Computed values

compound, symmetry, system, functional, remark, result
AgAu5In4Sb4 (silver gold indium antimonide), "P-1, triclinic", -, vdW-DF-C09, -, N(E) within ~0.4 eV of EF 0.378 states/eV per atom
Sb4SSeTe4, -, "neutral Sb monovacancy (site 2 of 4) in a sheet, cell size N_atoms = 20", PBEsol, -, vertical distance between the top and bottom atoms 7.401 angstrom; average outward breathing displacement of the defect's nearest neighbours 0.085 angstrom; largest atomic shift in the host crystal 0.300 angstrom
TaSn2 intermetallic, "P6222, hexagonal", "(0001) facet, 12.3 Å thin film", PBEsol, -, vacuum work function 4.27 eV
Pb2CdSnSe4 (lead cadmium tin selenide), "R3m, rhombohedral", "(11-20) facet, 4.2 Å thin film", r2SCAN, -, E_vac − E_VBM 5.07 eV
Ag2Al2S2TeSe, "P1, triclinic", -, r2SCAN, -, volume per atom 24.1 Å^3/atom
ZrMnGe, -, "(001) film, about 14 Å thick (on the ordered crystal's own axes), with Ta for the outermost Zr", PBEsol, -, mean nearest-neighbour distance 2.508 angstrom; vertical distance between the top and bottom atoms 9.954 angstrom; minimum distance d_min from a substitution site to any atom in the rest of the slab 2.473 angstrom
VNbO4, C2/c, -, PBEsol, -, volume per atom 9.8 Å^3/atom
Ag2Cu4Al, R3m, -, EAM (force field), without LO-TO splitting, highest-frequency Γ mode without LO–TO splitting 265 cm⁻¹
Sb2SnTe5, P1, -, r²SCAN+D3(BJ), -, volume per atom 38.8 Å^3/atom
Mo2RhNi, I4/mmm, -, LDA, -, single-crystal elastic constant C13 231.0 GPa; single-crystal elastic constant C33 433.4 GPa; single-crystal elastic constant C44 171.8 GPa; ν_VRH 0.314; polycrystalline P-wave velocity 6.506 km/s; aggregate shear-wave velocity VS 3.386 km/s
V5Pd7 intermetallic, "C2/m, monoclinic", "(110) facet, 10.3 Å thin film", r2SCAN, -, E_surf 2.26 J/m^2
InGa2Al2N5, Imm2, "neutral In-on-Al antisite, 30-atom cell", mTASK, -, calculated largest Eg near the Fermi energy 2.645 eV; calculated HOMO-LUMO gap 2.645 eV
Zr3IrCoNiAl3, "P3, trigonal", "neutral Ir on the Al site, relative to the pure elements, supercell of 27 atoms", PBEsol, -, defect formation energy 0.57 eV
Pt5S2Se3Te5, "P3m1, trigonal", "neutral Se on the Pt site (site 2 of 5), cell size N_atoms = 60", r²SCAN+SOC, -, N(E) within ~0.4 eV of EF 0.287 states/eV per atom
Mg14InBi intermetallic, "P-6m2, hexagonal", "Li dopant on a Mg site (next to 1 Bi, 1 In and 10 Mg), sublattice concentration 1/42", r2SCAN, doubtful, N(E) within ~0.4 eV of EF 0.372 states/eV per atom
sodium azide (NaN3), "R-3m, rhombohedral", "neutral O in an interstitial position, cell size N_atoms = 32", HISS, -, calculated largest Eg near the Fermi energy 3.449 eV; calculated HOMO-LUMO gap 3.449 eV; cell spin magnetic moment 2 μB; maximum site-projected spin moment 0.613 μB
tin arsenide (SnAs), "P63/mmc, hexagonal", "(10-10) facet, 10.3 Å thin film", r2SCAN, -, mean nearest-neighbour distance 2.829 angstrom; geometric slab thickness excluding atomic radii 9.212 angstrom; separation of the closest pair of atoms 2.780 angstrom
CdZn3S2Te2(11-20) surface, "P3m1, trigonal", 4.1 Å thin film, HSE06, -, E_surf 0.20 J/m^2
In3GaP3Sb, "Amm2, orthorhombic", -, HISS, -, calculated Eg^dir 1.224 eV
Ti4N, Pm-3m, "neutral Ti interstitial, 35-atom cell, N-rich", rev-vdW-DF2, doubtful: it includes the strain energy of another functional's geometry, defect formation energy 4.32 eV
Co3Pt2NiSi3, P3m1, "(11-20) surface, 7.6 Å film", PBEsol, -, vacuum work function 4.92 eV
SrScSn intermetallic, "P4/nmm, tetragonal", "(100) facet, 9.5 Å thin film", MS1, -, E_vac − E_VBM 2.92 eV
Ca4NiO6 (calcium nickel oxide), "R-3c, rhombohedral", "Pd dopant on a Ni site, sublattice concentration 1/4", EV93, -, calculated largest Eg near the Fermi energy 1.495 eV; calculated HOMO-LUMO gap 1.495 eV
Au3Cu intermetallic, "P63/mmc, hexagonal", "(10-11) facet, 10.1 Å thin film", r²SCAN-L, -, N(E) within ~0.2 eV of EF 0.274 states/eV per atom
Mg3RuZn8, P3m1, "Cu substituting for Mg (next to 1 Mg, 3 Ru and 12 Zn), 1 in 9", r2SCAN, -, substitutional energy 1.04 eV
CaPt2AlGe, P4/nmm, "(100) surface, 4.1 Å film", PBEsol, -, calculated band gap 0.00 eV
AuGaTe2 (gold gallium telluride), "Ibam, orthorhombic", "freestanding sheet, 2-layer stack", r²SCAN+D3(BJ), -, electron band mass 0.17 m_0
BaCaLaNbO6, "Cm, monoclinic", -, SCAN+rVV10, doubtful: it includes the strain energy of another functional's geometry, enthalpy of mixing ΔH_mix from the C2/m end members Ba2LaNbO6 and Ca2LaNbO6 14.76 meV/atom
InAl3N4 (indium aluminum nitride), "R3m, rhombohedral", -, HSE06, -, lattice parameter along the a axis 3.188 angstrom; unit cell dimension c 31.59 angstrom; mass per unit volume 4.510 g/cm3; mean nearest-neighbour distance 1.906 angstrom; separation of the closest pair of atoms 1.855 angstrom
SrHI, P4/nmm, "sheet, 2 layers", rev-vdW-DF2, -, E_vac − E_VBM 6.36 eV
MgHf2C (magnesium hafnium carbide), "R3m, rhombohedral", "(11-20) facet, 9.8 Å thin film", HSE06, -, N(E) within ~0.2 eV of EF 0.516 states/eV per atom
D019 Ni3In, -, -, PBEsol, -, magnetic moment per atom 0.12 Bohr magnetons per atom